DFT results

Compound & Symmetry & Theory & E_form [eV per atom] \\
\hline
Ag1 Br2 Li4 N1 & R-3m, No. 166 & r2SCAN & -0.8 \\